Simulation summary

With DFT-r2SCAN, we obtain for an In atom (with a share of the trapped electrons; neighbours O at 2.14, 2.18, 2.22 and 2.47 Å; nearest metal In at 2.93 Å; 1.75 Å from the defect) at an O vacancy (charge 0; the missing O was bonded to 2 In and 1 Zn; nearest metals In at 1.6 Å, In at 1.7 Å, Zn at 2.2 Å, Ga at 3.2 Å and Zn at 3.3 Å) in low-density a-InGaZnO4 model with ρ = 5.24 g·cm⁻³ (remark: such values missed their lab check, which had only other elements; a learned potential made the glass) a ¹¹⁵In quadrupole coupling C_Q (eQV_zz/h) of -184 MHz and a quadrupolar asymmetry of 0.83.